DFT results

At the r2SCAN meta-GGA level, MgMn₅S₈ (space group I4̄m2) shows a Drude plasma frequency of 1.59 eV, a vF,rms of 2.43 ×10⁵ m/s, a resistivity–mean free path product (ρλ) of 51.2 ×10⁻¹⁶ Ω m², an ωp,min of 1.46 eV, an ωp,max of 1.65 eV and a resistivity–mean free path product along the best axis of 47.5 ×10⁻¹⁶ Ω m².